Calculated properties

Ni6OF11 (space group Cm); r²SCAN+U; effective mass of electrons: 46.00 m_0
YCu2Al (space group R-3m); r²SCAN; reflectance dip wavelength: 390 nm; reflectance R(λ_dip): 32 %
SbSBr (space group Pnma); GW (G₀W₀@r²SCAN); calculated electronic band gap: 2.65 eV [observed: optical gap = 2.2 eV (approximate, light absorption)]
MgAg3Al2 (space group P63/mmc); r²SCAN; E_form: -0.06 eV atom⁻¹
Y2CoGeO6 (space group P21/c); r²SCAN+U; dNN(Ge–O): 1.89 Å; dNN(Co–O): 2.07 Å; dNN(Y–O): 2.24 Å
Rb2GeBr2F4 (space group I4/mmm); r²SCAN+rVV10; average Rb Bader charge: 0.89 e; average Ge Bader charge: 2.48 e; average Br Bader charge: -0.60 e; average F Bader charge: -0.76 e
Hf2CSb (space group R-3m); r²SCAN; Hf 5d PDOS at EF (states/eV/Hf atom): 0.51; C 2p PDOS at EF (states/eV/C atom): 0.091; Sb 5s PDOS at EF (states/eV/Sb atom): 0.021; Sb 5p PDOS at EF (states/eV/Sb atom): 0.61
Ba3Sn5 (space group Fdd2); r²SCAN; nearest-neighbour Sn–Sn distance: 2.86 Å; dNN(Ba–Sn): 3.65 Å
KTlS (space group P21/m); r²SCAN+rVV10; Vzz(K): -0.92 ×10²¹ V/m²; K quadrupolar asymmetry parameter ηQ: 0.58; modulus of the potassium nuclear quadrupole coupling e²Qq/h: 1.34 MHz; highest pure quadrupole resonance frequency of potassium: 0.708 MHz; Vzz(Tl): -17.1 ×10²¹ V/m²; Tl quadrupolar asymmetry parameter ηQ: 0.13
Li2SrSiSe4 (space group I-42m); r²SCAN; modulus of the strontium nuclear quadrupole coupling e²Qq/h: 8.43 MHz; highest pure quadrupole resonance frequency of strontium: 1.40 MHz; Vzz(Si): 0.29 ×10²¹ V/m²; Si quadrupolar asymmetry parameter ηQ: 0.00; Vzz(Se): 26.4 ×10²¹ V/m²; Se quadrupolar asymmetry parameter ηQ: 0.14
RbCrO3Cl (space group P21/c); r²SCAN; density-of-states mass of conduction electrons: 11 m_0; Nc at 300 K: 8.5e+20 per cm³; energy distance from the lowest conduction band to the next: 0.00 eV; hole effective mass: 11 m_0; density of states effective mass of holes: 17 m_0; valence band effective density of states Nv at 300 K: 1.8e+21 per cm³
Cu7GaAl4 (space group P-1); r²SCAN; L* (CIELAB colour): 83; a* value: -1; colour coordinate b*: -3; C* value in CIELAB color space: 3
Ca2TaPt4Ga3 (space group P-4m2); r²SCAN; bare conduction-electron plasma energy Ep: 2.44 eV; lowest principal unscreened plasma frequency: 1.28 eV; lowest plasmon energy ħω_pl: 13.78 eV; −ε1/ε2 at 633 nm: 0.16; solar absorptance αs (opaque): 43 %; daylight transmittance of a 10 nm film: 25 %
Ag2SbPS4 (space group Cm); r²SCAN shifted to the HSE06 gap; zero-frequency electronic refractive index: 2.83; clamped-ion dielectric permittivity ε(∞): 8.01; 589 nm refractive index: 3.37; static electronic birefringence: 0.341; double refraction for 589 nm light: 0.628; lowest photon energy with direct absorption coefficient α_dir ≥ 1 μm⁻¹: 2.06 eV
CaNi4Zn (space group P-6m2); r²SCAN; μ_Ca: -0.03 μB
Y4FeSn (space group P-1); r²SCAN; E_form: -0.28 eV atom⁻¹
Sc3Zr2NbN6 (space group C2/m); r²SCAN; resistivity–mean free path product along the worst axis: 14.8 ×10⁻¹⁶ Ω m²
Ag2SiO3 (space group P212121); r²SCAN; average Ag Bader charge: 0.63 e; average Si Bader charge: 3.31 e; average O Bader charge: -1.53 e
SrAuZnGe2 (space group I-4m2); r²SCAN; electron occupation of the 5d subshell per gold atom: 9.7; barycentre of the filled part of the Au 5d band referenced to the Fermi energy: -5.17 eV; electron occupation of the 3d subshell per zinc atom: 10; barycentre of the filled part of the Zn 3d band referenced to the Fermi energy: -7.76 eV; electron occupation of the 4s subshell per germanium atom: 1.6; barycentre of the filled part of the Ge 4s band referenced to the Fermi energy: -8.90 eV
CoSnGe (space group F-43m); r²SCAN; L* (CIELAB colour): 80; a* value: -10; colour coordinate b*: 14; C* value in CIELAB color space: 17
Zn4TlP3 (space group R-3m); r²SCAN; C_abs/V of a small sphere in water (400–700 nm): 3.4 μm²/μm³; C_abs/V of a small sphere in water (700–1350 nm): 0.62 μm²/μm³
ZnInGaTe2Se2 (space group C2); r²SCAN+rVV10; Pugh's ductility index (B/G): 1.83; longitudinal sound velocity: 3.46 km s⁻¹; sound velocity vT (shear mode): 1.95 km s⁻¹; average elastic wave velocity vm: 2.17 km s⁻¹; Debye temp.: 211 K; κph,min: 0.44 W/mK
BaSrAgAu (space group Amm2); r²SCAN; stiffness coefficient c11: 50.3 GPa; stiffness coefficient c12: 26.3 GPa; stiffness coefficient c13: 25.1 GPa; stiffness coefficient c22: 46.0 GPa; stiffness coefficient c23: 20.3 GPa; stiffness coefficient c33: 46.4 GPa
CaBePH (space group P3m1); r²SCAN; r2SCAN band gap without spin-orbit coupling: 1.46 eV
MoPtSi (space group Pnma); r²SCAN; dNN(Pt–Si): 2.36 Å; dNN(Mo–Si): 2.45 Å
Ba2HoCu4O8 (space group Cmmm); r²SCAN; net magnetic moment excluding 4f moments: 0.00 μB per formula unit
CrZn2 (space group C2/m); r²SCAN; volume: 14.2 A^3/atom
Eu2MgReO6 (space group P21/c); r²SCAN; Js: 1.45 T; degree of spin polarisation at the Fermi energy: 100 %
Ca2Cu3Al (space group P63/mmc); r²SCAN; stiffness coefficient c11: 113 GPa; stiffness coefficient c12: 38.0 GPa; stiffness coefficient c13: 41.8 GPa; stiffness coefficient c33: 126 GPa; stiffness coefficient c44: 31.0 GPa
RbOsCl2F6 (space group Pmmn); r²SCAN+rVV10; largest sphere-integrated spin magnetic moment: 1.37 μB
BaSnTeO6 (space group P312); r²SCAN with spin–orbit coupling; electronic band gap at the r2SCAN+SOC level: 3.51 eV
NbO2 (space group P2/c); r²SCAN; reflectivity at 450 nm: 24 %; reflectivity at 550 nm: 23 %; reflectivity at 633 nm: 38 %; reflectivity at 650 nm: 41 %